Computed values

Calculations on the interface of InAs with In$_{0.625}$Ga$_{0.375}$As$_{0.5}$Sb$_{0.5}$, coherently strained to (001)-oriented In$_{0.625}$Ga$_{0.375}$As$_{0.5}$Sb$_{0.5}$ with HSE06 with spin–orbit coupling yield a conduction band step from the first layer to the second layer of 0.352 eV, a valence band step from the second layer to the first layer of -0.315 eV, a computed bandgap of the first layer of 0.204 eV and a computed bandgap of the second layer of 0.242 eV.